First-principles data

Task: estimate the hybrid DFT (HSE06) result for Si substituting for Sb in A15 V3Sb [Pm-3n] (1 in 8).
Answer: substitution energy -0.87 eV

Q: What does DFT-PBEsol give for a neutral vacant Pt site (site 2 of 5) in tetragonal NbMnPt₁₄ [P4/mmm, No. 123] (vs. pure elements, 32 atoms/cell)?
A: The formation energy is 1.00 eV.